Within r2SCAN on r2SCAN+rVV10 geometries, a free-standing (100) film of 6 cation layers cut from monoclinic (P21/c) Hf0.5Zr0.5O2 (Hf and Zr in alternate planes, with 1 H2O taken up on each face per 27 Å² cell) (remark: not checked against measurements; sensitive to the arrangement of H) is found to have an unsigned vacuum potential jump ΔV_vac between opposite faces of 0.01 eV.
a freestanding (100)-oriented antipolar Pbca ZrO2 thin film with a thickness of 6 cation layers (orientation given for a 10.1 × 5.3 × 5.1 Å bulk cell, each surface carrying 1 adsorbed HF per 27 Å²) was studied in PBEsol on r2SCAN+rVV10 geometries (remark: not checked against measurements; sensitive to the arrangement of H), where its unsigned vacuum potential jump ΔV_vac between opposite faces equals 0.02 eV.
Within LDA on r2SCAN+rVV10 geometries, an isolated slab with 8 metal-atom layers built from bulk P42/nmc HfO2 in the (112) orientation (orientation given for a 3.6 × 3.6 × 5.2 Å bulk cell, each surface carrying 3 adsorbed H2O per 36 Å²) (remark: not checked against measurements; it may have no barrier to the lower form; some molecules are loosely bound and turn easily; sensitive to the arrangement of H; only metastable) is found to have an unsigned vacuum potential jump ΔV_vac between opposite faces of 0.00 eV.
Within LDA on r2SCAN+rVV10 geometries, the 6-cation-layer unsupported (112) slab of anatase TiO2 (space group I41/amd) (29 Å² surface cell, 1 HF added to each of the top and bottom faces) (remark: not checked against measurements; sensitive to the arrangement of H) is found to have an unsigned vacuum potential jump ΔV_vac between opposite faces of 0.01 eV.